First-principles data

At the LDA level, the (100) facet of MnPt2Cu6 intermetallic in C2/m (film thickness 21.0 Å) (remark: not the ground state; doubtful: it includes the strain energy of another functional's geometry) shows a surface energy γ of 2.46 J/m^2.